DFT results

[r2SCAN+rVV10] BiMgRb [P4/nmm]: shear modulus G = 13 GPa, Young's modulus E = 32 GPa
[DFT-r2SCAN] Hf₁₃Mo₃N₁₆ [Cmmm]: shear modulus G = 148 GPa, Young's modulus E = 369 GPa
[DFT-r2SCAN] MgO₄ScY [Pnma]: shear modulus G = 96 GPa, Young's modulus E = 241 GPa
[r2SCAN+rVV10] Ca3Be2As2S2 [R-3m]: shear modulus G = 50 GPa, Young's modulus E = 121 GPa
[r2SCAN+rVV10] Bi₇IrK₈Mg₈ [P4mm]: shear modulus G = 14 GPa, Young's modulus E = 36 GPa
[r2SCAN+rVV10] Br₂C₁₂Pr [Cmme]: shear modulus G = 64 GPa, Young's modulus E = 156 GPa
[r2SCAN+rVV10] B₆CsN₆O₆Ti₁₂ [P-62m]: shear modulus G = 63 GPa, Young's modulus E = 163 GPa
[DFT-r2SCAN] SrTi3SiN2 [P4/nmm]: shear modulus G = 50 GPa, Young's modulus E = 122 GPa
[r2SCAN+D4] Hf₂Se₆Th [P-31m]: shear modulus G = 17 GPa, Young's modulus E = 41 GPa
[DFT-r2SCAN] F₆Na₂Nb [P-31m]: shear modulus G = 24 GPa, Young's modulus E = 63 GPa
[DFT-r2SCAN] O₂Si [I-42d]: shear modulus G = 32 GPa, Young's modulus E = 68 GPa [experiment: O2Si (amorphous, vitreous silica): shear modulus 31.1 GPa (298 K); O2Si (amorphous, vitreous): Young's modulus 73 GPa (298 K)]
[DFT-r2SCAN] Mn3B [P42/n]: shear modulus G = 119 GPa, Young's modulus E = 278 GPa